DFT results

r2SCAN meta-GGA run on MnNi2CdSb2(101) surface [I-42d], alternative termination finished: surface energy = 1.14 J/m2
r2SCAN meta-GGA run on YNi2 [P6/mmm], (11-22) surface (remark: on (11−22), next to Ni and Y) finished: barrier to splitting gaseous CH4 in r2SCAN = 0.69 eV, barrier to splitting adsorbed CH4 in r2SCAN = 0.92 eV, transition-state energy for splitting CH4 in r2SCAN = 0.69 eV, energy of CH4's fragments side by side in r2SCAN = -0.61 eV
r2SCAN+rVV10 run on BaSr2Si3N6 [P21/c] finished: energy of formation = -1.45 eV/atom
RPBE run on NiZr2Te4(001) surface [Pm], slab: large finished: adsorption energy of H by RPBE = 0.75 eV, adsorption energy of CO by RPBE = -0.71 eV, adsorption energy of H less that of CO by RPBE = 1.46 eV
r2SCAN meta-GGA run on ScGaO3 [R3c] finished: net moment = 0.00 μB/atom
HSE06 hybrid DFT run on K2ZrO2(O2) [Pbcn] finished: calculated least direct gap = 5.57 eV
r2SCAN meta-GGA run on ZrFeSb [F-43m] finished: energy of formation = -0.43 eV/atom
r2SCAN meta-GGA run on S4O11 [P1] finished: bulk modulus = 9 GPa
r2SCAN meta-GGA run on CaMo4Ru45Os6 [P-6m2] finished: shear modulus = 183 GPa, Young's modulus = 462 GPa
r2SCANh run on Y17Fe6SbO36 [P1] finished: volume = 13.3 Å³/atom
r2SCAN meta-GGA run on Y3BiO7 [Cmcm] finished: net moment = 0.00 μB/atom
r2SCAN meta-GGA run on HfS [Fm-3m] finished: shear modulus = 51 GPa, Young's modulus = 138 GPa
r2SCAN meta-GGA run on Ag6BiV5F36 [C2/m], spin-restricted finished: density = 3.98 g/cm³, cohesive energy = 3.98 eV/atom
DFT (PBEsol) run on Ca2Rh6B(311) surface [Fm-3m] finished: work function = 3.87 eV
r2SCAN+rVV10 run on CdSb2 [I4_122] finished: energy of formation = -0.04 eV/atom
r2SCAN meta-GGA run on MgAl3 [Pm-3m] finished: shear modulus = 43 GPa, Young's modulus = 109 GPa
HSE06 hybrid DFT run on OsSbP [P2_1/c] finished: calculated band gap = 0.94 eV
r2SCAN meta-GGA run on BaSi2O5 [P2_1/c] finished: shear modulus = 61 GPa, Young's modulus = 149 GPa
r2SCAN+rVV10 run on RhB [P6_3/mmc] finished: volume = 10.0 Å³/atom
r2SCAN meta-GGA run on Pd2AuAl(001) surface [P4/mmm], alternative termination finished: work function = 4.87 eV
r2SCAN meta-GGA run on Li2Ba3CaSi2N6 [Cc] finished: calculated band gap = 2.14 eV
RPBE run on Mg2MnTiN4(111) surface [P2/m], slab: large (remark: relaxed again into space group C2/m) finished: adsorption energy of H by RPBE = -0.74 eV, adsorption energy of Cl by RPBE = -0.24 eV, adsorption energy of H less that of Cl by RPBE = -0.50 eV
r2SCAN+rVV10 run on Rb3LiHf11Te24 [P-1] finished: energy of formation = -1.01 eV/atom
r2SCAN meta-GGA run on Co47Si23BH [Pm] finished: energy of formation = -0.28 eV/atom
r2SCAN meta-GGA run on Tl2CdO2 [P-3m1] finished: shear modulus = 17 GPa, Young's modulus = 44 GPa
r2SCAN+rVV10 run on Sn(BF4)F [P2_1] finished: density = 4.10 g/cm³, energy above competing phases = -12 meV/atom, cohesive energy = 4.87 eV/atom
r2SCAN+rVV10 run on Rh2SnAs [P2_1/c] finished: bulk modulus = 168 GPa
r2SCAN meta-GGA run on Pd5AgBe4 [P4/mmm] finished: volume = 12.1 Å³/atom
r2SCAN meta-GGA run on SrPbAlTaO6 [F-43m] finished: bulk modulus = 190 GPa
r2SCAN meta-GGA run on GaAlO3 [P21/m] finished: shear modulus = 93 GPa, Young's modulus = 239 GPa
r2SCAN+rVV10 run on CsRbPdGe2 [P4_2/mcm] finished: net moment = 0.00 μB/atom
HSE06 hybrid DFT run on KLaMnWO6 [P2_1] finished: calculated least direct gap = 3.46 eV, density = 6.53 g/cm³, energy above competing phases = 6 meV/atom